First-principles data

Ga2O3 in R-3c, no. 167; r2SCAN+rVV10; computed fundamental gap including SOC 3.52 eV [expt.: band gap 5.1 eV (α, corundum)]